First-principles data

GGA-PBE gives a neutral vacant Ge site (next to 1 Ge and 3 Si) in ordered Si0.5Ge0.5 (Pmm2, no. 25) (supercell of 32 atoms, under germanium-rich conditions) a formation energy of 3.31 eV.
r²SCAN predicts that a neutral vacant Sb site in CuPt-ordered GaAs0.5Sb0.5 (R3m, no. 160) (supercell size: 52 atoms, reference: pure elements) has a formation energy of 2.77 eV.
GGA-PBEsol gives a neutral Hf antisite on the Sn site in Hf2SnSiO8 (I-4m2, no. 119) (supercell size: 48 atoms, reference: pure elements) a formation energy of -5.08 eV.
GGA-PBE gives a neutral O interstitial in HfZr3O8 (I-42m) (24-atom cell, from the pure elements) a formation energy of 1.90 eV.
DFT-LDA gives a neutral Al vacancy in InAlSb2 (P3m1) (36-atom cell, from the pure elements) (remark: doubtful: it includes the strain energy of another functional's geometry) a formation energy of 2.43 eV.
r²SCAN predicts that a neutral Li-on-In antisite in LiInSe2 (Pna21) (32-atom cell, from the pure elements) (remark: doubtful: it includes the strain energy of another functional's geometry) has a formation energy of 2.37 eV.
DFT-LDA predicts that a neutral vacant Te site in α-molybdenum ditelluride (supercell of 24 atoms, under molybdenum-rich conditions) (remark: doubtful: it includes the strain energy of another functional's geometry) has a formation energy of 2.89 eV.
BLYP predicts that a neutral vacant N site (site 2 of 4) in alpha-germanium nitride (supercell of 28 atoms, under germanium-rich conditions) (remark: doubtful: it includes the strain energy of another functional's geometry) has a formation energy of 2.39 eV.
RPBE gives neutral Li in an interstitial position in 2H-silicon carbide (P63mc, no. 186) (supercell of 36 atoms, under carbon-rich conditions) a formation energy of 3.31 eV.
PET-OMat-S+D3(BJ) (machine-learned potential) gives a neutral S vacancy (site 1 of 3) in Bi2Sb2S3Te3 (Cm) (30-atom cell, from the pure elements) a formation energy of 1.98 eV.
PET-OMAD-S (machine-learned potential) gives a neutral vacant N site (next to 1 Al and 3 In) in ordered Al0.5In0.5N (R3m, no. 160) (supercell size: 28 atoms, reference: pure elements) a formation energy of 1.08 eV.
MACE-MPA-0 (machine-learned potential) predicts that a neutral vacant Ce site in cubic Laves phase cerium dialuminide (supercell of 24 atoms, under cerium-rich conditions) has a formation energy of 2.31 eV.